r²SCAN gives the (01-12) surface of Ni2Zn2Ge (space group P-3m1) (no spin) a surface energy of 1.4 J m⁻².

r²SCAN+rVV10 gives Pb₃Ti₂SnO₁₂ (space group P1̄, no. 2) a shear elastic modulus of 68 GPa and a Young's modulus of 181 GPa.

r²SCAN gives PrNiGa (space group Pnma, no. 62) a bulk elastic modulus of 83 GPa.

r²SCAN predicts that the (310) face of Mg₂Zn (space group Ibam, no. 72) has a surface energy of 0.9 J m⁻².

r²SCAN gives the (100) face of HfGeO₄ (space group I4₁/amd, no. 141) a surface energy of 1.0 J m⁻².

HSE06 predicts that Al₂V₄O₉ (space group P3̄c1, no. 165) has a computed E_g of 2.2 eV.

r²SCAN predicts that a Hᵢ center in GdDy₃Ni₄ (space group Pm, no. 6) (remark: 4f moments left out) has a binding energy for single-H insertion of 0.47 eV, a change in cell volume induced by one extra hydrogen atom of 1.4 Å³ and a Δμ_tot of the cell upon incorporation of a single H atom of -0.20 μB.

r²SCAN predicts that Zr2MnSb3 (space group P-4m2) has a volume of 23 Å³ per atom.

r²SCAN gives Ba₁₆TiOsW₆O₄₀ (space group Cm, no. 8) a shear elastic modulus of 44 GPa and a Young's modulus of 110 GPa.

r²SCAN gives Li₈Sr₃Ca₃Si₄N₁₂ (space group P2, no. 3) a net magnetization of 0.0 μB per atom.

r²SCAN predicts that NaLa₄AgO₈ (space group Pmna, no. 53) has a ρ_calc of 6.31 g/cc, an E_hull (compound itself excluded from the hull) of -27 meV/atom and an energy of cohesion of 5.92 eV/atom.

HSE06 predicts that TlAg₆Sc₅(SeO₄)₁₂ (space group C2/m, no. 12) has a computed band-gap energy (incl. SOC) of 2.76 eV.

r²SCAN predicts that W3Sn (space group P4/nmm) has a net magnetization of 0.0 μB per atom.

the study of a defect (r²SCAN+rVV10, against HSE06's band edges, with one trapped carrier's self-interaction removed) gives a V(Cd) center in CdSiTe₃ (space group P4₂/mnm, no. 136) an E_form (mid-gap Fermi level, growth conditions favoring the defect) of 0.57 eV.

r²SCAN gives the (021) surface of HfSnO4 (space group P2/c) a surface energy of 1.6 J m⁻².

r²SCAN+rVV10 predicts that CsY₂₁B₂₈Cl₁₄ (space group P3̄, no. 147) has a net magnetization of 0.0 μB per atom.

r²SCAN predicts that Cs₂ZnGeSe₄ (space group C2, no. 5) has a bulk elastic modulus of 14 GPa.

r²SCAN gives MgZr₂N (space group R3̄m, no. 166) a ρ_calc of 5.08 g/cc, an E_hull (compound itself excluded from the hull) of 62 meV/atom, an energy of cohesion of 5.44 eV/atom and an electronic density of states at the Fermi level N(E_F) of 0.67 per eV per atom.

r²SCAN gives Nb₂WB₂ (space group P4/mbm, no. 127) (species: O2) a negative of the reaction energy for O₂ uptake of 7.54 eV per molecule and a first-step O₂ uptake by mass of 32.7 %.

r²SCAN+rVV10 gives Cu₄Ga₃AlTe₈ (space group C2, no. 5) a net magnetization of 0.0 μB per atom.

HSE06, of the electrons alone, at long wavelengths predicts that KSnBr₃ (space group Pnma, no. 62) has a refraction index of 2.105 and a birefringence of 0.038.

r²SCAN+rVV10 predicts that Cs₂Sc₂Te₃S (space group P3m1, no. 156) (elements: metals) has a formation energy of the most stable exchange antisite pair of 3.50 eV.

r²SCAN gives La2Y8HgN10 (space group I4/mmm) a volume of 16 Å³ per atom.

r²SCAN gives the (110) face of L21 Ni₂NbSn (no spin) a workfunction of 4.6 eV.

r²SCAN predicts that a V(Mn)⁰ center in D023 MnPd₃ (Mn-rich) has an E_form of 2.7 eV.

r²SCAN predicts that Ca₂₇Po₂S₂₅ (space group Immm, no. 71) has a net magnetization of 0.0 μB per atom.

the study of doping limits (r²SCAN, against HSE06's band edges) gives rock-salt BaS (space group Fm-3m) a p-type doping limit above the VBM of -0.09 eV, an n-type doping limit below the CBM of -1.57 eV and a larger of the n-type and p-type doping limits of -0.09 eV.

r²SCAN gives PbCe8Cu2O20 (space group I41/a) a ρ_calc of 7.24 g/cc, an E_hull (compound itself excluded from the hull) of 67 meV/atom and an energy of cohesion of 6.20 eV/atom.

r²SCAN predicts that KLa₂InO₅ (space group I4/mcm, no. 140) has a ρ_calc of 5.77 g/cc, an E_hull (compound itself excluded from the hull) of 115 meV/atom and an energy of cohesion of 5.55 eV/atom.

r²SCAN gives NbMoNi3Si (space group R3m) a volume of 12 Å³ per atom.

r²SCAN+rVV10 predicts that the (103) face of MgCdIn₂I₆ (space group P2₁/m, no. 11) has a surface energy of 0.2 J m⁻².

r²SCAN predicts that the (131) surface of Sc4TaC4 (space group C2/m) has a workfunction of 3.1 eV.